Calculations on Na2 O3 Ru1 [C2/m] with r2SCAN yield a density-of-states mass of conduction electrons of 20 m_0, an effective density of states in the conduction band at room temperature of 2.2e+21 cm^-3, an energy difference from the first conduction band to the next with the same spin of 0.00 eV, an effective mass (holes) of 8.8 m_0, a hole density-of-states effective mass of 12 m_0 and a Nv at room temperature of 9.8e+20 cm^-3.